Computed values

HSE06@PBE predicts that the (111) surface of antifluorite Mg2Ge in Fm-3m (7.4 Å film) has a calculated minimum direct band gap of 1.231 eV. Experiment gives bulk Mg2Ge (antifluorite, Fm-3m) a smallest direct gap of 1.64 eV (E0 transition at k = 0, tentative assignment, electroreflectance).